DFT results

* single Cr adatom on TiN(111) with 1 ML of O occupying the sites of the next N layer: RPBE (remark: the same calculation in r2SCAN+rVV10 missed its lab check on barriers; an idealized termination) adatom migration barrier for hopping in the most favourable direction 0.142 eV
* S monomer on Ti(0001): RPBE (remark: the same calculation in r2SCAN+rVV10 missed its lab check on barriers) adatom migration barrier for hopping in the most favourable direction 0.165 eV
* a single P adatom on bare WC(0001), ending in W: r2SCAN+rVV10 (remark: this method missed its lab check on barriers) adatom migration barrier for hopping in the most favourable direction 0.615 eV
* adsorbed Nb monomer on the clean (001) surface of beta-Mo2N: r2SCAN+rVV10 (remark: this method missed its lab check on barriers; the adatom is metastable, as it's lower once it enters or rearranges the surface; the slab's magnetism may be an artefact) adatom migration barrier for hopping in the most favourable direction 0.643 eV
* S monomer on Rh(100): RPBE (remark: the same calculation in r2SCAN+rVV10 missed its lab check on barriers) adatom migration barrier for hopping in the most favourable direction 1.012 eV
* Sn monomer on Au(111): RPBE (remark: the same calculation in r2SCAN+rVV10 missed its lab check on barriers) adatom migration barrier for hopping in the most favourable direction 0.088 eV, Ea for exchange with a surface atom 0.377 eV
* a single Ag adatom on Ru(0001) under 3% of biaxial tension: RPBE (remark: not checked against measurements) adatom migration barrier for hopping in the most favourable direction 0.060 eV
* Ir monomer on Ag(100): PBEsol (remark: the same calculation in r2SCAN+rVV10 missed its lab check on barriers; functionals disagree on its spin) adatom migration barrier for hopping in the most favourable direction 1.338 eV, Ea for exchange with a surface atom 0.425 eV
* single Ti adatom on 1.5% biaxially tensile-strained Co(0001): r2SCAN+rVV10 (remark: not checked against measurements) adatom migration barrier for hopping in the most favourable direction 0.131 eV
* Pt monomer on Hf(0001): RPBE (remark: the same calculation in r2SCAN+rVV10 missed its lab check on barriers; the slab's magnetism may be an artefact) adatom migration barrier for hopping in the most favourable direction 0.374 eV
* single Ge adatom on clean MgO(100): rev-vdW-DF2 (remark: the same calculation in r2SCAN+rVV10 missed its lab check on barriers; assumes that the spin changes freely along the path) adatom migration barrier for hopping in the most favourable direction 0.598 eV
* single Pt adatom on 3% biaxially tensile-strained Mo(110): PBEsol (remark: not checked against measurements) adatom migration barrier for hopping in the most favourable direction 0.568 eV
* isolated Ni(ads) on biaxially strained Pt(111) (ε = −3%, compressive): PBEsol (remark: not checked against measurements) adatom migration barrier for hopping in the most favourable direction 0.216 eV
* single Cu adatom on Al(111) with 0.25 ML Ru substituted into the top layer: r2SCAN+rVV10 (remark: not checked against measurements; the adatom is metastable, as it's lower once it enters or rearranges the surface; the adatom is partly embedded, or the surface buckles under it; the added element's arrangement is assumed) adatom migration barrier for hopping in the most favourable direction 0.908 eV
* a single V adatom on monolayer 1T-HfS2: PBEsol (remark: the same calculation in r2SCAN+rVV10 missed its lab check on barriers) adatom migration barrier for hopping in the most favourable direction 1.136 eV
* a single Pb adatom on graphene: PBEsol (remark: the same calculation in r2SCAN+rVV10 missed its lab check on barriers) adatom migration barrier for hopping in the most favourable direction 0.002 eV
* Mn monomer on Nb(110): r2SCAN+rVV10 (remark: this method missed its lab check on barriers) adatom migration barrier for hopping in the most favourable direction 0.217 eV
* lone hafnium adatom on monolayer WSe2: rev-vdW-DF2 (remark: the same calculation in r2SCAN+rVV10 missed its lab check on barriers; the adatom is metastable, as it's lower once it enters or rearranges the surface) adatom migration barrier for hopping in the most favourable direction 0.660 eV
* a single Pd adatom on W(100): r2SCAN+rVV10 (remark: this method missed its lab check on barriers; the slab's magnetism may be an artefact) adatom migration barrier for hopping in the most favourable direction 0.713 eV, hopping diffusion barrier along the second easiest direction 0.830 eV
* a single F adatom on Pd(100): r2SCAN+rVV10 (remark: this method missed its lab check on barriers; the slab's magnetism may be an artefact) adatom migration barrier for hopping in the most favourable direction 0.036 eV
* lone gallium adatom on monolayer MoSe2: rev-vdW-DF2 (remark: the same calculation in r2SCAN+rVV10 missed its lab check on barriers) adatom migration barrier for hopping in the most favourable direction 0.133 eV
* Ga monomer on Ni(100): RPBE (remark: the same calculation in r2SCAN+rVV10 missed its lab check on barriers) adatom migration barrier for hopping in the most favourable direction 0.416 eV, Ea for exchange with a surface atom 0.962 eV
* a single Ta adatom on bare RuAl(110): rev-vdW-DF2 (remark: the same calculation in r2SCAN+rVV10 missed its lab check on barriers) adatom migration barrier for hopping in the most favourable direction 1.710 eV
* a single Pb adatom on Si(100)-(2×1), with one H on each dimer atom: PBEsol (remark: the same calculation in r2SCAN+rVV10 missed its lab check on barriers; assumes that the spin changes freely along the path) adatom migration barrier for hopping in the most favourable direction 1.351 eV